Simulation summary

When interstitial Se inside the layer in free-standing monolayer 1T-PtSe2 is calculated with dielectric-dependent range-separated hybrid r2SCAN (remark: the same atoms are lower as another defect; such values missed their lab check), the (0/-) acceptor level above the valence band is 1.79 eV, the (0/-) acceptor level below the conduction band is 0.69 eV and the position of the 0/-1 defect transition level relative to E_vac is -4.66 eV.

We ran DFT (PBEsol) on (Mg, Zr)-codoped GaN in the rocksalt structure (16.7% and 16.7% of cation sites, respectively) (fully relaxed Ga₃₂Mg₈Zr₈N₄₈ supercell, one special quasi-random structure) (remark: the same calculation in HSE06 missed its lab check) and found that its calculated VBM–CBM gap (counting any defect levels) is 1.9 eV.